Calculated properties

According to vdW-DF3-opt1, a neutral Ag-on-Zn antisite in LaAg2Zn (space group R-3m) (32-atom cell) has a N(E) within ~0.4 eV of EF of 0.666 states/eV per atom. According to HSE06, the (010) surface of Rb2Cd2OSe2 (space group C2/m) (6.4 Å film) has a surface energy σ of 0.38 J m⁻². At the LDA level, the (110) surface of YCuP (space group I41md) (5.5 Å film) shows an electron affinity (EA) of 3.67 eV. According to PET-OMAD-S (machine-learned potential), Hf replacing Zr (site 1 of 3) in Zr5P2Se4 (space group C2/m) (1 in every 15 substituted) (remark: doubtful: it includes the strain energy of another functional's geometry) has a substitution energy E_sub of 0.51 eV.